Task: estimate the r2SCAN+rVV10 result for Mo-substituted orthorhombic Pca2_1 ZrO₂ (Mo on 6.25% of cation sites) compensated by vacancies on 3.12% of cation sites (fully relaxed, single Zr₂₉Mo₂O₆₄ SQS).
Answer: effective coordination number of Mo 5.4, mean bond length of Mo 1.913 Å, effective coordination number of Zr 6.6, mean bond length of Zr 2.140 Å, effective coordination number of O 3.2 and mean bond length of O 2.114 Å

Task: estimate the LAK + Landauer transport result for Al at the Σ3(112)[1-10] symmetric tilt GB in fcc Cu (Cu-site substitution, solute areal density 3.19 nm⁻²) (remark: the same calculation in r2SCAN missed its lab check on pure metals' clean boundaries; may not be converged).
Answer: specific resistance added to the clean boundary's 0.080 fΩ m², specific resistance 0.190 fΩ m², mean electron reflection probability 17.6 % and Landauer conductance per area 0.9272 ×10¹⁵ S/m²

Q: What does transition-state theory on ωB97M-V//PBE0-D3(BJ) give for the gas-phase reaction TiF4 + NH3 → TiF3(NH2) + HF (remark: not checked against measurements; the saddle lies below the separated products; the barrier from the reactants' complex may be much higher)?
A: The log10 of the rate per molecule in s⁻¹ under 100 Pa of the co-reactant (200 °C) is -5.3, the log10 of the rate per molecule in s⁻¹ under 100 Pa of the co-reactant (300 °C) is -3.7 and the log10 of the rate per molecule in s⁻¹ under 100 Pa of the co-reactant (400 °C) is -2.7.

Task: estimate the PBEsol ΔSCF on r2SCAN+rVV10 geometries result for an N atom (bonded to 3 H, and to Al of the surface) of intact adsorbed NH3 on clean α-Al₂O₃(0001) (surface coverage 0.73 nm⁻²) (remark: not checked against measurements).
Answer: core-level N 1s binding-energy shift (relative to N bonded to 3 H in gaseous NH3) 1.76 eV

Task: estimate the DD-r2SCAN result for interstitial Li in α-quartz SiO2 (P3221) (net spin 1 μB at charge 0 and 0 μB at charge -1) (remark: one charge is never the lowest (negative U); one vibration describes it poorly; such values missed their lab check).
Answer: Huang Rhys factor (charge 0, from the geometry of charge -1) 35, effective phonon energy (charge 0, along the 0/-1 configuration coordinate) 60 meV, Huang Rhys factor (charge -1, from the geometry of charge 0) 67, effective phonon energy (charge -1, along the 0/-1 configuration coordinate) 39 meV and emission width at 0 K (hole capture at charge -1) 0.59 eV

Q: What does ωB97X-D3(BJ) give for gaseous GeO(OH) (name: hydroxooxogermanium)?
A: The shortest Ge-O distance (center to ligand) is 1.681 Å, the longest Ge-O distance (center to ligand) is 1.774 Å and the O-Ge-O angle is 116 degrees.

Task: estimate the HSE06-D3//r2SCAN+rVV10 result for acetylacetone (enol) adsorbed on bare β-Ga2O3(010) (molecular adsorption, coverage 0.73 nm⁻²) (remark: the surface is metastable, as it has a lower form; at best metastable, as a reacted form is lower in r2SCAN+rVV10; a bond of the surface opens).
Answer: adsorption energy (negative if bound) -2.32 eV

Q: What does transition-state theory on rev-vdW-DF2//r2SCAN+rVV10 give for tetrakis(dimethylamido)hafnium adsorbed on a full inhibitor layer of acetylacetone (enol) (bound by Hacac → C5H7O2* + ½ H2; 3.4 per nm²) on clean TiN (100) facet (lateral cell area 1.78 nm², under 10 Pa of gas) (remark: not checked against measurements; its electronic state is in doubt; with estimated vibrations)?
A: The log10 of the equilibrium fractional coverage by the intact molecule, ignoring reactions (250 °C) is -10.4.

Q: What does r2SCAN+rVV10 give for HfCl4 adsorbed on a full inhibitor layer of hexafluoroacetylacetone (enol) (bound by Hhfac + NH2* → C5HO2F6* + NH3; 1.7 per nm²) on amorphous Si₃N₄ with surface densities of 4.3 NH₂ and 4.3 NH per nm² (lateral cell area: 1.16 nm²) (remark: one patch of a glass that a learned potential made; the slab has a lower form)?
A: The shortest distance from the molecule's Cl to the surface's H is 2.31 Å, the shortest distance from the molecule's Hf to the surface's N is 2.58 Å, the shortest distance from the molecule's Hf to an inhibitor's O is 2.24 Å, the height of the precursor's Hf above the undisturbed layer's top heavy atom is -1.6 Å and the net Bader charge of the adsorbed molecule is -0.04 e.

Task: estimate the RPBE//rev-vdW-DF2 result for CH₃CHCH₂* → CH₂CHCH₂* + H* on the Si-terminated CoSi₂(111) surface.
Answer: energy of the transition state relative to the gas-phase reactant 0.81 eV

Task: estimate the HSE06 on r2SCAN geometries result for an O atom (bonded to 3 In and 1 Ga; 2.86 Å from the defect) at an O vacancy (charge 0; the missing O was bonded to 1 In and 2 Ga; nearest metals Ga at 1.4 Å, Ga at 1.6 Å, In at 2.6 Å, In at 3.8 Å and In at 3.9 Å) in amorphous In-Ga oxide (In:Ga = 1:1) (remark: such values missed their lab check; a learned potential made the glass).
Answer: quadrupole coupling C_Q of ¹⁷O -3.27 MHz

Q: What does LAK give for La₃Sn₅ (Cmcm) (structure optimized with r2SCAN, axes chosen so that c > a > b)?
A: The ballistic conductance per area (across the (001) plane) is 0.310 ×10¹⁵ S/m², the ballistic conductance per area (across the (100) plane) is 0.257 ×10¹⁵ S/m², the ballistic conductance per area (across the (010) plane) is 0.244 ×10¹⁵ S/m², the ballistic conductance per area (across the (110) plane) is 0.250 ×10¹⁵ S/m², the ballistic conductance per area (across the (101) plane) is 0.292 ×10¹⁵ S/m² and the ballistic conductance per area (across the (011) plane) is 0.278 ×10¹⁵ S/m².